a-InGaZnO (In:Ga:Zn = 4:1:1), O atom (bonded to 4 In; 3.16 Å from the defect) at an O vacancy holding one H (charge +1; as H on metal; the missing O was bonded to 3 In; nearest metals In at 2.1 Å, In at 2.2 Å, In at 2.2 Å, In at 3.0 Å and In at 3.5 Å) by r²SCAN (remark: such values missed their lab check; a learned potential made the glass) => ¹⁷O quadrupole coupling C_Q (eQV_zz/h) 1.45 MHz, quadrupole asymmetry parameter η 0.66
bilayer of GaSe-type Ga2SeTe (Te-Ga-Ga-Se from the bottom) on SnSe2 in AbC AccA stacking, stacking notation starts at the bottom, capitals mark anions, common in-plane lattice imposed on the layers by HSE06-D3(BJ) on r²SCAN+rVV10 geometries (remark: not checked against measurements) => electrostatic potential difference (vacuum above minus vacuum below) -186.2 mV
NH3-facilitated splitting of the Si–N linkage of Si(NH2)(OH)2-N(SiH3)2 (a molecular model of silicon nitride) by water in aqueous media, 3 extra explicit H2O, [etchant] = 1 M, associative pathway by r²SCAN-D4/SMD//B3LYP-D4 (remark: this method missed its lab check) => ΔG(separated reactants → reactant complex) at 25 °C 2.9 kJ mol⁻¹, ΔG‡(TS1) vs. separated reactants (Si–O formation + H transfer, 25 °C) 43.1 kJ mol⁻¹, Gibbs free energy of the first intermediate (adduct) relative to the separated reactants at 25 °C 40.2 kJ mol⁻¹, Gibbs free energy of the second transition state (H transfer) relative to the separated reactants at 25 °C 46.9 kJ mol⁻¹, relative Gibbs energy of the adduct INT2 (25 °C, separated reactants as zero) 0.8 kJ mol⁻¹, relative free energy ΔG of the adduct INT3 at 25 °C with the separated reactants as reference 45.7 kJ mol⁻¹
Ga-Zn-O in the amorphous phase (Ga:Zn at. ratio 2:1), Zn atom (bonded to 4 O; to 5 O without the defect; 2.41 Å from the defect) at an O vacancy (charge +2; the missing O was bonded to 2 Ga and 2 Zn; nearest metals Ga at 2.1 Å, Ga at 2.3 Å, Zn at 2.4 Å, Zn at 2.7 Å and Ga at 3.6 Å) by HSE06 on r²SCAN geometries (remark: such values missed their lab check; a learned potential made the glass) => QCC C_Q for Zn-67 -24.6 MHz
α-quartz silicon dioxide, point defect Te_O, spin-1/2 center with charge +1 and roughly C1 symmetry by r²SCAN on HSE06 geometries => total spin population on the O atoms 0.25 electrons, total spin population on the Si atoms 0.00 electrons, total spin population on the Te atoms 0.75 electrons
elementary reaction cyclo[CH(SiCl2)CHCHCHCH]_ads → cyclo[CH(SiCl)CHCHCHCH]_ads + Cl_ads over Mo/Si-terminated tetragonal-phase MoSi2(110) by harmonic transition-state theory on rev-vdW-DF2 (remark: this method missed its lab check on barriers) => log10 k_fwd (s⁻¹) at 200 °C 12.2, log10 k_fwd (s⁻¹) at 300 °C 12.3, log10 k_fwd (s⁻¹) at 400 °C 12.4, log10 of the reverse reaction rate per site in s⁻¹ at unit coverages and 300 °C 11.6
Mn substituting for Si at the Σ9 (221)[1-10] symmetric tilt grain boundary in fluorite CoSi2, 2.36 solute atoms per nm² by LDA + Landauer transport (remark: the same calculation in r2SCAN missed its lab check on pure metals' clean boundaries; what a magnetic solute adds depends strongly on the functional; may not be converged) => specific resistance, ↑ spin channel only 5.16 fΩ m², spin-down RA product 5.48 fΩ m²
In-Zn-O in the amorphous phase (In:Zn at. ratio 2:1), In atom (bonded to 5 O and 1 H; to 6 O without the defect; 2.08 Å from the defect) at an O vacancy holding one H (charge +1; as H on metal; the missing O was bonded to 3 In and 1 Zn; nearest metals In at 2.0 Å, Zn at 2.2 Å, In at 2.2 Å, In at 2.7 Å and Zn at 3.3 Å) by HSE06 on r²SCAN geometries (remark: such values missed their lab check, which had only other elements; a learned potential made the glass) => quadrupole coupling constant C_Q of ¹¹⁵In 159 MHz
reaction Ti(N(CH3)2)2Cl2* + H* → Ti(N(CH3)2)Cl2* + HN(CH3)2* on Si/Ti-terminated Ti5Si3(0001) by harmonic transition-state theory on RPBE//rev-vdW-DF2 (remark: the program warned about an electronic state; the barrier may be far too high, as the path may not begin at the reactant's lowest pose) => log₁₀(k1/s⁻¹), forward step, per site with θ = 1 for each adsorbed reactant, T = 200 °C -6.9, log₁₀(k1/s⁻¹), forward step, per site with θ = 1 for each adsorbed reactant, T = 300 °C -3.2, log₁₀(k1/s⁻¹), forward step, per site with θ = 1 for each adsorbed reactant, T = 400 °C -0.6, log10 of the reverse reaction rate per site in s⁻¹ at unit coverages and 300 °C -1.2
F-substituted R3m InGaZnO4 (O-site fraction 1%, dopant density 4.9×10²⁰ cm⁻³), Ga and Zn in separate layers, periodic neutral dopants, site beside 1 Ga and 3 Zn, undoped r2SCAN lattice, site symmetry 3m, no SOC by TASK on r²SCAN geometries (remark: the same calculation in HSE06 missed its lab check; another form is close in energy, and other methods may prefer it) => EF − E_VBM 3.361 eV, absorption-edge blueshift 0.699 eV, electron conductivity effective mass 0.369 m₀, unscreened Drude plasma energy 1.35 eV
a Ge vacancy near the interface of HfO2 on Ge(001), 3.2 Å into the Ge from interface 1, the upper (001) face of Ge against HfO2, at a site bonded to 4 Ge by HSE (remark: one site in one model) => total spin magnetic moment (q = +2) 0.00 μB, shortest Ge···Ge separation across the vacancy, charge state +2 3.34 Å
a-InGaZnO (In:Ga:Zn = 3:2:1), O atom (bonded to 2 Ga and 2 Zn at 1.88 to 2.11 Å), undefected host, quenched structure no. 4 by HSE06 on r²SCAN geometries (remark: such values missed their lab check; a learned potential made the glass) => ¹⁷O quadrupole coupling C_Q (eQV_zz/h) -2.79 MHz